Simulation summary

We ran rev-vdW-DF2 + harmonic transition-state theory on outward H migration at the mixed Mo/Si termination of tetragonal MoSi2(110) (1.9 H atoms/nm², from its most stable site 2.15 to 4.3 Å deep to that up to 2.15 Å deep, no tunneling) (remark: not checked against measurements) and found that its decadic logarithm of the 200 °C rate coefficient in s⁻¹ is 8.2, its decadic logarithm of the 300 °C rate coefficient in s⁻¹ is 9.1 and its decadic logarithm of the 400 °C rate coefficient in s⁻¹ is 9.7.
When inward diffusion of H at the Ru(10-10) surface (the most weakly bound atom of an adsorbed layer of 14.4 H atoms/nm² (10 per cell), with the others left on the surface, from its most stable site on the surface to that up to 2.15 Å deep, no tunneling) is calculated with RPBE + harmonic transition-state theory on rescaled rev-vdW-DF2 geometries and vibrations (remark: not checked against measurements; the saddle leads to a state with another adatom moved), the decadic logarithm of the 200 °C rate coefficient in s⁻¹ is 0.3, the decadic logarithm of the 300 °C rate coefficient in s⁻¹ is 2.5 and the decadic logarithm of the 400 °C rate coefficient in s⁻¹ is 4.1.
When the reaction Ge-Se + NH3 → Ge-NH2 + H-Se of one molecule with one Ge-Se bond in amorphous GeSe2 (at one 2.4 Å bond picked for a low product, with the attacked Ge bonded to 4 Se, and the leaving Se to 1 Se and 1 Ge at an angle of 108° to the bond) is calculated with transition-state theory on r²SCAN+rVV10 (remark: not checked against measurements; a learned potential made the glass; may be several orders of magnitude too high; the highest of 2 saddles; a higher saddle may lie on the way; no tunnelling or back reaction), the intrinsic rate constant at 25 °C with the molecule in place at the bond (log10 of the value in s⁻¹) is 8.6 and the log10 of the rate in s⁻¹, normalized per bond, at the equilibrium gas loading for 1 bar and 25 °C is -5.5.
When inward hopping of N at the Mo (111) facet (the most weakly bound atom of an adsorbed layer of 9.7 N atoms/nm² (5 per cell), with the others left on the surface, from its most stable site on the surface to that up to 2.15 Å deep) is calculated with rev-vdW-DF2 + harmonic transition-state theory (remark: not checked against measurements; the layer reconstructs the surface, and other reconstructions may be lower; a whole plane shifted sideways, so it may depend on the slab's size; rough, as the saddle is mainly a motion of other atoms; the saddle leads to a state with another adatom moved), the decadic logarithm of the 200 °C rate coefficient in s⁻¹ is -8.7, the decadic logarithm of the 300 °C rate coefficient in s⁻¹ is -5.0 and the decadic logarithm of the 400 °C rate coefficient in s⁻¹ is -2.3.